Compound & Space group & System & Functional & Remark & Result \\
\hline
Cd2HgSSe2 & Cmc21 & (100) surface, 12.8 Å film & HISS+SOC & - & calculated minimum direct band gap 2.098 eV \\
Sc2Fe3Al & P63/mmc & (10-10) surface, 4.3 Å film & HSE06 & doubtful: it includes the strain energy of another functional's geometry & surface energy per unit area 1.54 J/m2 \\